revTPSS predicts that PbCdSSe [R3m, No. 160] (-1% uniaxial strain along [0001]) has a strain energy of 0.372 meV atom⁻¹ and a uniaxial normal stress (compression negative) of -0.503 GPa.
PET-OMAD-S (machine-learned potential) gives ZrTiPd2Si4 [Pm, No. 6] (+1% biaxial strain in the (100) plane) a strain energy of 1.325 meV atom⁻¹ and an average in-plane stress (tensile positive) of 1.337 GPa.
MACE-MPA-0 (machine-learned potential) predicts that Hg5Se4Te [I-4m2, No. 119] (+1.5% uniaxial strain along [100]) has a strain energy of 0.853 meV atom⁻¹ and a uniaxial normal stress (compression negative) of 0.567 GPa.
PBEsol gives LaIr3 [R-3m] (-1.6% biaxial strain in the (0001) plane) a strain energy of 11.73 meV atom⁻¹ and an average in-plane stress (tensile positive) of -6.658 GPa.
PET-OMAD-S (machine-learned potential) gives Sr3P4 [Fdd2, No. 43] (+4.5% uniaxial strain along [001], other dimensions held) a strain energy of 12.20 meV atom⁻¹ and a uniaxial normal stress (compression negative) of 3.175 GPa.
SevenNet-0 (machine-learned potential) predicts that Hf3V2N5 [R-3m] (+3% biaxial strain in the (0001) plane) has a strain energy of 17.55 meV atom⁻¹ and an average in-plane stress (tensile positive) of 9.291 GPa.
CHGNet 0.3.0 (machine-learned potential) gives ZrHfCN [Cm, No. 8] (+2% biaxial strain in the (010) plane) a strain energy of 9.343 meV atom⁻¹ and an average in-plane stress (tensile positive) of 5.985 GPa.
PET-OMat-S (machine-learned potential) gives Ge3Si3N8 [P-6] (+0.8% biaxial strain in the (0001) plane) a strain energy of 1.989 meV atom⁻¹ and an average in-plane stress (tensile positive) of 3.466 GPa.